r2SCAN+rVV10 gives Cu3SF (space group P21/m) a mean atomic volume of 15.2 A^3/atom.